Formula; Symmetry; System; experiment; Theory; Remark; Result
Mn3Ga4; No. 166; (0001) surface, 13.0 Å film; -; HISS; -; "density of states within about 0.2 eV of the Fermi energy 0.269 states/eV per atom; spin polarization near the Fermi level -5.54 %; largest local spin magnetic moment μ_spin 4.058 Bohr magnetons"
In8P3As4Sb; No. 160; neutral V_P (site 1 of 3), 48-atom cell, from the pure elements; -; PBEsol; -; formation energy E_f 2.42 eV
CeRuSi3; No. 107; (100) surface, 10.4 Å film; -; r2SCAN; -; surface energy σ 1.49 J m-2
SnGeS2Se2; No. 11; freestanding sheet, 2 layers; -; HSE06; -; conduction band minimum below the vacuum level 5.24 eV
MoVS3Se; -; I_S (site 2 of 3) in a sheet, 8.33% I; -; r2SCAN+SOC; -; density of states within about 0.4 eV of the Fermi energy 0.441 states/eV per atom
2H-NbS2; P63/mmc; Sb substituting for Nb, 1 in 8; -; rVV10; -; "cell parameter a 3.435 angstrom; c-axis length 12.00 angstrom; ⟨d⟩ from the doped site to its 6 NNs 2.672 angstrom; volume change per atom 3.611 %"
YIn3N4; Pm-3m; -; -; PBEsol; -; cell parameter a 4.713 angstrom
Ru4RhAl5; -; (110) thin film, about 9 Å thick ({310} on the underlying cubic axes), with Pt for the outermost Al; -; HSE12s+SOC; -; work function φ 4.61 eV
In6Ga; No. 12; neutral H_i, 28-atom cell; -; PBEsol; -; density of states within about 0.4 eV of the Fermi energy 0.433 states/eV per atom
K2BaMgP2O8; No. 164; Bi_P, 1 in 6; -; PBEsol; -; substitution energy 8.54 eV
Mg7CuO8; No. 123; -; -; r2SCAN; -; "cell parameter a 4.194 angstrom; c-axis length 8.440 angstrom"
Zr6TiBi2; No. 189; Hf_Zr (14-fold site), 8.33% Hf; -; r2SCAN; -; density of states within about 0.4 eV of the Fermi energy 0.733 states/eV per atom
BaLa2Co; No. 164; (10-10) surface, 10.5 Å film; -; MACE-MPA-0 (machine-learned potential); -; surface energy σ 0.45 J m-2
La2Pd4InAl3; C222; neutral Pd vacancy (site 2 of 3), 30-atom cell, from the pure elements; -; r2SCAN+SOC; doubtful: it includes the strain energy of another functional's geometry; formation energy E_f 1.73 eV
CuBSe2; No. 33; -; -; r2SCAN; -; "calculated widest DOS gap near the Fermi level EF 1.865 eV; calculated gap between the highest occupied and lowest unoccupied levels 1.865 eV"
Ca3MgC6; No. 6; -; -; r2SCAN; doubtful: the cell and its end members may not have kept one structure; formation energy referenced to the Pnnm phases of Mg2C3 and Ca2C3 16.79 meV per atom
BiSb3P4S4; P1; -; -; r2SCAN+D3(BJ); -; hole effective mass (harmonic mean over directions) 0.393 m₀
Ta2SnO6; No. 12; (110) surface, 14.1 Å film; -; r2SCAN; -; VBM depth below vacuum 5.62 eV
Sc5As4Se; No. 12; Bi_As (site 2 of 2), 1 in 12; -; AM05; -; density of states within about 0.4 eV of the Fermi energy 0.249 states/eV per atom
BaMn2As2O; No. 123; neutral V_Mn, 24-atom cell; -; HSE06; -; "density of states within about 0.4 eV of the Fermi energy 0.262 states/eV per atom; spin polarization near the Fermi level 1.92 %; net μ_spin per cell 4.713 Bohr magnetons; largest local spin magnetic moment μ_spin 3.822 Bohr magnetons"
Sc2CoAl3; No. 194; (10-10) surface, 13.6 Å film; -; PBEsol; -; surface energy σ 1.56 J m-2
Ta3WS7Se; No. 8; -; -; rVV10; -; density of states within about 0.4 eV of the Fermi energy 0.525 states/eV per atom
TaPtCuZn; No. 216; (110) surface, 8.7 Å film; -; HSE06; doubtful: it includes the strain energy of another functional's geometry; surface energy σ 2.08 J m-2
MgRhIn2; No. 63; (001) surface, 16.8 Å film; -; HSEsol; -; density of states within about 0.2 eV of the Fermi energy 0.410 states/eV per atom
AgRh3Pt5; No. 42; -; -; PBEsol; -; density of states within about 0.4 eV of the Fermi energy 1.577 states/eV per atom
manganese aluminum; No. 123; -; a = 2.77, c = 3.54 Å (τ, tetragonally distorted CsCl type); PBEsol; -; "cell parameter a 2.730 angstrom; c-axis length 3.417 angstrom"
Zn5S2SeTe2; No. 8; -; -; PET-MAD-S 1.6 (machine-learned potential); -; E_f -0.78 eV/atom
Cu7Zn2Ga2; No. 44; (010) surface, 16.2 Å film; -; PBEsol; -; work function φ 4.44 eV
Nb3Se4; No. 176; Te_Se (6-fold site), 1 in 24; -; HSEsol; -; density of states within about 0.4 eV of the Fermi energy 0.290 states/eV per atom
Co3Pd; No. 139; (100) surface, 5.4 Å film; -; r2SCAN+rVV10; -; work function φ 4.61 eV
lanthanum sulfofluoride; No. 187; Se_F, 1 in 18; -; r2SCAN+rVV10; -; "net μ_spin per cell 1 Bohr magnetons; largest local spin magnetic moment μ_spin 0.337 Bohr magnetons"
Co5NiCu2; No. 25; Ru_Co (next to 8 Co and 4 Cu), 1 in 20; -; HSE06; -; "density of states within about 0.4 eV of the Fermi energy 0.276 states/eV per atom; spin polarization near the Fermi level -17.88 %; largest local spin magnetic moment μ_spin 2.135 Bohr magnetons"